the gas-phase dissociative electron attachment e⁻ + GaEt2Cl → GaEtCl⁻ + C2H5 was studied in r2SCAN-D4//ωB97X-D3(BJ) (remark: not checked against measurements), where its thermodynamic threshold energy at 0 K equals 0.94 eV.
Within scalar-relativistic r2SCAN, a free pair of neutral niobium and cesium atoms (lowest-energy state found, ratio of the interatomic potential to the unscreened nuclear repulsion) (remark: not checked against measurements) is found to have a screening function at an interatomic distance of 0.8 Å of 0.0159, a screening function at an interatomic distance of 0.9 Å of 0.0115, a screening function at an interatomic distance of 1 Å of 0.00853, a screening function at an interatomic distance of 1.1 Å of 0.00634, a screening function at an interatomic distance of 1.2 Å of 0.00471 and a screening function at an interatomic distance of 1.3 Å of 0.00350.
Within harmonic transition-state theory on r2SCAN+rVV10//rev-vdW-DF2, the surface reaction Ti(CH3CH(CH2)CH3)(CH3)Cl2(ads) → Ti(CH3)Cl2(ads) + CH3CH(CH2)CH3(ads) on Al-terminated γ-TiAl(110) (remark: the same calculation in rev-vdW-DF2 missed its lab check on barriers; the saddle has no imaginary mode on a rigid slab; the energy of spin polarization is rev-vdW-DF2's; the slab's lower magnetic state isn't used) is found to have a log10(k1/s⁻¹), forward step, T = 200 °C of 6.6, a log10(k1/s⁻¹), forward step, T = 300 °C of 7.8 and a log10(k1/s⁻¹), forward step, T = 400 °C of 8.7.
Within RPBE//rev-vdW-DF2, SiF(a) → F(a) + Si(a) on the Mo5Si3(110) surface terminated by Si (remark: the saddle has no imaginary mode on a rigid slab) is found to have an activation energy (Ea) relative to the adsorbed reactant state of 1.28 eV.
Within rev-vdW-DF2, the reaction CH3CH* → CH2CH* + H* on Co(0001) (remark: this method missed its lab check) is found to have an activation energy (Ea) relative to the adsorbed reactant state of 0.39 eV.
Within RPBE//rev-vdW-DF2, AlH2(N(CH3)2) on the Al-terminated RuAl(100) surface (remark: the same calculation in rev-vdW-DF2 missed its lab check on binding energies) is found to have a Gibbs adsorption energy within the harmonic approximation at 200 °C and 10 Pa of -0.38 eV, a Gibbs adsorption energy within the harmonic approximation at 300 °C and 10 Pa of -0.10 eV and a Gibbs adsorption energy within the harmonic approximation at 400 °C and 10 Pa of 0.19 eV.
the (212) twin grain boundary in MnP-structure NiSi was studied in r2SCAN, where its distance from the centre of the largest interstitial void to the nearest atomic nucleus equals 2.21 angstrom.
One impact of a neutral 25 eV Ar atom on Cl-covered Si0.5Ge0.5(100)(2×1) (two Cl per dimer, one on each atom) (incident along the normal, aimed at a point 0.1 Å from the highest atom, which is Cl, on a line that passes 0.10 Å from Cl 2.0 Å above the top and 0.75 Å from Ge at the top, slab at 0 K, depths below the host's highest atom, negative above it) was studied in r2SCAN molecular dynamics (remark: one trajectory, not a mean), where its ΔE_pot at 1.2 fs equals -0.01 eV, its ΔE_pot at 7.1 fs equals 0.07 eV, its ΔE_pot at 13 fs equals 1.05 eV, its ΔE_pot at 19.3 fs equals 6.86 eV, its ΔE_pot at 25.9 fs equals 14.07 eV and its ΔE_pot at 38.2 fs equals 7.89 eV.